Calculated properties

A (10-11)-oriented surface of rhombohedral Sc6TeO12 (R-3, rhombohedral) (11.8 Å thick) was studied in r2SCAN meta-GGA, where its CBM depth below vacuum equals 2.93 eV. A (010)-oriented surface of monoclinic In3Ga2P2As3 (Cm, monoclinic) (6.2 Å thick) was studied in DFT (PBEsol), where its CBM depth below vacuum equals 4.72 eV. Within HSE06 hybrid DFT, a (010)-oriented surface of monoclinic MgMnF4 (magnesium manganese fluoride) (C2/c, monoclinic) (10.8 Å thick) is found to have a CBM depth below vacuum of 2.50 eV. A (010)-oriented surface of monoclinic Al4PAsSb2 (Cm, monoclinic) (4.1 Å thick) was studied in DFT (PBEsol), where its CBM depth below vacuum equals 3.82 eV.